Calculated properties

Crystal & Symmetry & Case & Theory & Result \\
\hline
Cd2ZnSe2S & Cmc2_1 & - & PBEsol, with HSE06's band energies & acoustic-mode share of the resistance to electron transport, to the nearest 5 percent 0.00 %; electron momentum scattering time 53 fs; μe (best axis, full e–ph matrix elements) 640 cm²/(V s); n-type Seebeck coefficient magnitude predicted by that model for 10¹⁸ carriers/cm³ 220 uV/K; m*_DOS (electrons, HSE06 bands) 0.14 mₑ; electron weighted mobility μw (mobility × DOS mass^(3/2)) 33 cm²/(V s) \\
2H-SiC & - & carriers: both & PBEsol, with HSE06's band energies & acoustic-mode share of the resistance to electron transport, to the nearest 5 percent 20 %; m*_DOS (electrons, HSE06 bands) 0.56 mₑ; full-matrix-element hole mobility along the axis where it is largest 150 cm²/(V s); ab-plane hole mobility μh for tetragonal, trigonal or hexagonal symmetry 150 cm²/(V s); μh along c (tetragonal, trigonal or hexagonal) 120 cm²/(V s); weighted hole mobility μ(m*_DOS/me)^(3/2) 300 cm²/(V s) \\
BePtS2 & P42/mmc & carriers: both & PBEsol, with HSE06's band energies & acoustic-mode share of the resistance to electron transport, to the nearest 5 percent 5 %; m*_DOS (electrons, HSE06 bands) 0.84 mₑ; full-matrix-element hole mobility along the axis where it is largest 260 cm²/(V s); ab-plane hole mobility μh for tetragonal, trigonal or hexagonal symmetry 260 cm²/(V s); μh along c (tetragonal, trigonal or hexagonal) 70 cm²/(V s); weighted hole mobility μ(m*_DOS/me)^(3/2) 220 cm²/(V s) \\
wurtzite AlSb & - & carriers: electrons & PBEsol, with HSE06's band energies & acoustic-mode share of the resistance to electron transport, to the nearest 5 percent 35 %; m*_DOS (electrons, HSE06 bands) 1.05 mₑ \\
MgGa2SnN4 & I-42m & - & PBEsol, with HSE06's band energies & acoustic-mode share of the resistance to electron transport, to the nearest 5 percent 15 %; electron momentum scattering time 190 fs; μe (best axis, full e–ph matrix elements) 1800 cm²/(V s); n-type Seebeck coefficient magnitude predicted by that model for 10¹⁸ carriers/cm³ 240 uV/K; m*_DOS (electrons, HSE06 bands) 0.18 mₑ; ab-plane electron mobility μe for tetragonal, trigonal or hexagonal symmetry 1800 cm²/(V s) \\
CuAu-ordered CuAlSe2 & P-4m2 & carriers: electrons & PBEsol, with HSE06's band energies & acoustic-mode share of the resistance to electron transport, to the nearest 5 percent 5 %; m*_DOS (electrons, HSE06 bands) 0.17 mₑ \\
CsPrMgCd2S5 & P3m1 & carriers: electrons & PBEsol, with HSE06's band energies & acoustic-mode share of the resistance to electron transport, to the nearest 5 percent 0.00 %; m*_DOS (electrons, HSE06 bands) 0.27 mₑ \\
c-Zr3N4 & I-43d & - & PBEsol, with HSE06's band energies & acoustic-mode share of the resistance to electron transport, to the nearest 5 percent 10 %; electron momentum scattering time 110 fs; μe (best axis, full e–ph matrix elements) 450 cm²/(V s); n-type Seebeck coefficient magnitude predicted by that model for 10¹⁸ carriers/cm³ 380 uV/K; m*_DOS (electrons, HSE06 bands) 0.64 mₑ; electron weighted mobility μw (mobility × DOS mass^(3/2)) 230 cm²/(V s) \\
LiAsO3 & R3c & carriers: electrons & PBEsol, with HSE06's band energies & acoustic-mode share of the resistance to electron transport, to the nearest 5 percent 10 %; m*_DOS (electrons, HSE06 bands) 0.62 mₑ \\
Si2BP & I-42d & - & PBEsol, with HSE06's band energies & acoustic-mode share of the resistance to electron transport, to the nearest 5 percent 20 %; electron momentum scattering time 180 fs; μe (best axis, full e–ph matrix elements) 1500 cm²/(V s); n-type Seebeck coefficient magnitude predicted by that model for 10¹⁸ carriers/cm³ 380 uV/K; m*_DOS (electrons, HSE06 bands) 0.59 mₑ; ab-plane electron mobility μe for tetragonal, trigonal or hexagonal symmetry 1500 cm²/(V s) \\
BiMgSbO6 & P4_2nm & carriers: electrons & PBEsol, with HSE06's band energies & acoustic-mode share of the resistance to electron transport, to the nearest 5 percent 0.00 %; m*_DOS (electrons, HSE06 bands) 0.27 mₑ \\
Bi2O2S & Pnnm & - & PBEsol, with HSE06's band energies & acoustic-mode share of the resistance to electron transport, to the nearest 5 percent 0.00 %; electron momentum scattering time 30 fs; μe (best axis, full e–ph matrix elements) 260 cm²/(V s); n-type Seebeck coefficient magnitude predicted by that model for 10¹⁸ carriers/cm³ 270 uV/K; m*_DOS (electrons, HSE06 bands) 0.24 mₑ; ρ_acoustic/ρ_total for holes, to the nearest 5% 0.00 % \\